Task: estimate the DFT (PBEsol) result for NiIr₈ (space group I4/mmm, no. 139) (remark: doubtful: two programs disagree under PBEsol).
Answer: extinction coefficient at 589 nm 5.830 and extinction coefficient at 193 nm 1.987

Task: estimate the LAK result for titanium orthosilicate (space group I4̄m2, no. 119).
Answer: hole mass (harmonic mean over directions) 3.595 m_e

Q: What does rMS-RPBEl give for FeNa₂H₄ (space group I4/mmm, no. 139) (remark: doubtful: the cell isn't fully relaxed)?
A: The volume is 10 Å³ per atom.

Q: What does DFT-LDA give for ordered AgGaSe₀.₂₅S₀.₂₅Te₁.₅ (space group Pm, no. 6) (remark: doubtful: it includes the strain energy of another functional's geometry)?
A: The formation energy is -0.1 eV per atom.

Task: estimate the LAK result for Al₃Ni₂Ru₄Ti₃ (space group P3̄m1, no. 164) (P3̄m1 atomic arrangement with 33% mixed pairs).
Answer: density of states within about 0.4 eV of the Fermi level 0.262 states/eV per atom, spin polarisation near the Fermi level 39.25 % and largest spin moment on one atom 0.561 μB

Task: estimate the DFT-LDA result for IrNi5 (space group P-62m) (-1.5% biaxial strain in the (0001) plane).
Answer: calculated band gap 0.0 eV

Q: What does HSE06 hybrid DFT give for Al₆InBN₈ (space group P3m1, no. 156)?
A: The lattice constant a is 3.098 Å, the lattice constant c is 20.07 Å, the density is 3.977 g/cm³ and the mean distance to the nearest neighbour is 1.840 Å.

Task: estimate the SCAN result for YCrRh6 (space group P4/mmm) (remark: doubtful: it includes the strain energy of another functional's geometry).
Answer: formation energy -0.3 eV per atom